[r²SCAN+rVV10] ferroelectric Pca2_1 Hf0.5Zr0.5O2(001) film sandwiched between W(110) electrodes under short-circuit conditions, 8 cation planes thick, ordered alloy, bcc W strained to fit the film, single domain, polarization counted from cubic fluorite, with Ge in place of all the outermost cations at its top interface, polarized away from the top interface, at the interface that the polarization points toward (remark: not checked against measurements; an interface reacted): surface density of contacts between the film's Hf and the electrode's W = 15.1 per nm², minimum d(Hf–W) across the interface (film Hf, electrode W) = 2.87 Å, average contact length d_avg from hafnium in the film to tungsten in the electrode = 3.33 Å